| crystal | space group | system | method | remark | result |
|---|---|---|---|---|---|
| SrCeHg2 | P4/mmm | - | HISS | - | calculated bandgap 0.00 eV |
| Mg2CdHgTe4 | P3m1 | -2% biaxial strain in the (0001) plane | r2SCAN meta-GGA | - | volume per atom 33.8 A^3/atom |
| CdMg3SeTe3 | R3m, no. 160 | pressurized to 2 GPa | GGA-PBEsol | doubtful | ε_∞ (isotropic average) 6.106; polarization-averaged long-wavelength refractive index 2.471 |
| TeAsI | P63mc, no. 186 | - | DFT-LDA | - | volume per atom 29.9 A^3/atom |
| CdSn3O4 | Amm2, no. 38 | - | r2SCAN+rVV10 | - | N(E) within ~0.2 eV of E_F 0.033 states/eV per atom |
| W5Pt | Cmmm, no. 65 | - | HISS | - | calculated bandgap 0.00 eV |
| LaPtGa3 | I4mm, no. 107 | - | r2SCAN meta-GGA | - | N(E) within ~0.2 eV of E_F 0.422 states/eV per atom; direction-averaged ω_p 4.676 eV; bare in-plane plasma frequency ω_p,ab 4.882 eV; Drude ħω_p (c-axis component) 4.236 eV; orientationally averaged ρλ figure of merit 14.97 10⁻¹⁶ Ω m²; resistivity–mean free path product in the basal plane 13.76 10⁻¹⁶ Ω m² |
| Ga4C3 | R-3m, no. 166 | (0001) biaxial strain, ε = -0.8% | r2SCAN meta-GGA | - | total energy per atom referenced to zero strain 2.117 meV per atom; mean in-plane stress σ_∥ (positive = tensile) -3.491 GPa |
| Mg2SnGeP4 | I-4 | - | GGA-PBEsol | doubtful | CBM effective mass 0.21 m₀ |
| BaSrIn | F-43m, no. 216 | - | r2SCAN meta-GGA | doubtful | resistivity ρ at 300 K 88.2 μΩ-cm |
| stannite Cu2CdSnS4 | I-42m | - | BEEF-vdW | without LO-TO splitting | highest optical phonon frequency at Γ 318 cm-1 |
| Ga4Al2BP7 | R3m, no. 160 | - | r2SCAN0 | - | calculated lowest direct band-gap energy E_dir 2.304 eV |
| Ta3CrMo2Co3Pt3 | P-1, no. 2 | - | DFT-LDA | - | magnetic moment 0.03 μ_B/atom |
| Mg3Sc4Ru | P4/mmm, no. 123 | - | r2SCAN meta-GGA | - | E_f -0.24 eV per atom |
| Mg3Au2Zn | Cmmm, no. 65 | - | r2SCAN+SOC | doubtful: it includes the strain energy of another functional's geometry | E_f -0.45 eV per atom |
| Na4SSe | R-3m, no. 166 | - | DFT-LDA | doubtful: it includes the strain energy of another functional's geometry | E_f -1.11 eV per atom |
| ZnSiAsP | I212121, no. 24 | - | optB86b-vdW | - | E_f -0.23 eV per atom |
| Y2AlN3 | Immm, no. 71 | - | HSE06 hybrid DFT | - | calculated bandgap 1.65 eV |
| Cu2GeSiAs4 | I-42m, no. 121 | - | BEEF-vdW | - | N(E) within ~0.2 eV of E_F 0.339 states/eV per atom |
| normal spinel MgAl2O4 | - | under uniaxial strain of -0.8% in the [110] direction | r2SCAN meta-GGA | - | calculated lowest direct band-gap energy E_dir 6.245 eV |
| hexagonal ZnSe | - | (10-10) in-plane biaxial strain of -4.5%, no out-of-plane cell relaxation | GGA-PBEsol | - | total energy per atom referenced to zero strain 49.04 meV per atom; mean in-plane stress σ_∥ (positive = tensile) -8.332 GPa |
| MgO | - | (110) biaxial strain, ε = +3.6% | vdW-DF-cx | - | total energy per atom referenced to zero strain 26.67 meV per atom; mean in-plane stress σ_∥ (positive = tensile) 11.64 GPa |
| Ag3CoAl4 | P4/mmm, no. 123 | - | TM | - | calculated bandgap 0.00 eV |
| RbNaCdSnS4 | I-4, no. 82 | - | DFT-LDA | - | orientationally averaged effective hole mass (harmonic average) 0.799 m₀ |